Simulation summary

wurtzite gallium(III) nitride (No. 186) by DFT-PBE → mass per unit volume 5.912 g cm⁻³, average distance from each atom to its closest neighbor 1.967 Å, unit-cell edge length a 3.218 Å, lattice parameter c 5.243 Å, ⟨d⟩ from the N site to its 4 NNs 1.969 Å; vs experiment: density 6.1 g/cm³ (hexagonal, 293 K), a = 3.19, c = 5.18 Å (2H)
K$_2$MnPI (No. 46) by DFT-PBE (remark: not the ground state) → electron effective mass 1.18 m₀